Computed values

DFT (r2SCAN) predicts that W-site Ta (Ta<sub>W</sub>) (next to 4 Ti and 10 W) in Ti<sub>2</sub>W<sub>7</sub> (space group P-3m1, #164) (1 out of 28) has a mean density of states in a window of roughly ±0.4 eV centred on E<sub>F</sub> of 0.713 states/eV per atom.

PET-OMat-S (machine-learned potential) gives a neutral B interstitial defect (B<sub>i</sub>) in Y<sub>2</sub>NiSi<sub>3</sub> (space group P6/mmm, #191) (relative to the pure elements, supercell of 24 atoms) an E<sub>form</sub> of 1.45 eV.

OFR2 predicts that Ru-site Pt (Pt<sub>Ru</sub>) in Ru<sub>3</sub>Rh (space group P6<sub>3</sub>/mmc, #194) (1 out of 18) has a mean density of states in a window of roughly ±0.4 eV centred on E<sub>F</sub> of 0.967 states/eV per atom.

MACE-MPA-0 (machine-learned potential) gives Ti<sub>3</sub>Te<sub>2</sub>Se (space group C2/m, #12) (remark: doubtful: it includes the strain energy of another functional's geometry) an enthalpy of mixing ΔH<sub>mix</sub> from the P4/nmm end members TiTe and TiSe of 12.10 meV per atom.

HISS predicts that an AgCu<sub>6</sub>(100) slab (space group Immm, #71) (thickness t = 5.3 Å) has a calculated VBM–CBM gap of 0.00 eV.

DFT (r2SCAN) predicts that a Ti<sub>2</sub>RhSi<sub>2</sub>(100) slab (space group P4/mbm, #127) (thickness t = 6.1 Å) has a mean NN distance of 2.452 Å, a vertical distance between the film's topmost and bottommost nuclei of 5.066 Å and a shortest interatomic distance of 2.321 Å.

DFT (PBEsol) gives a V<sub>2</sub>In(110) slab (space group I4/mmm, #139) (thickness t = 11.2 Å) a mean density of states in a window of roughly ±0.2 eV centred on E<sub>F</sub> of 1.035 states/eV per atom.

HSEsol gives an ordered GaP<sub>0.4</sub>Sb<sub>0.6</sub>(010) slab (space group Imm2, #44) (thickness t = 10.3 Å) a CBM depth below vacuum of 4.18 eV.

DFT (PBEsol) gives Zn-site Ga (Ga<sub>Zn</sub>) (site 2 of 2) in BaPdZn<sub>2</sub> (space group R3m, #160) (1 out of 16) a ΔE<sub>sub</sub> of -0.29 eV.

r2SCAN+rVV10 gives a WCr<sub>2</sub>(10-10) slab (space group P6<sub>3</sub>/mmc, #194) (thickness t = 12.4 Å) a mean density of states in a window of roughly ±0.2 eV centred on E<sub>F</sub> of 1.103 states/eV per atom.

DFT (r2SCAN) predicts that Co substituting for V in L10 VIr (space group P4/mmm) (1 in 16) has a ΔE<sub>sub</sub> of 0.64 eV.

r2SCAN+SOC predicts that an Ag<sub>2</sub>Cu<sub>3</sub>(10-11) slab (space group R-3m, #166) (thickness t = 9.4 Å) (remark: doubtful: it includes the strain energy of another functional's geometry) has a surface energy per unit area of 1.13 J/m².